{"formula": "BaCu2O4", "sg": "I41/a, #88", "xc": "r2SCAN", "mean atomic volume [Å3/atom]": 13.3}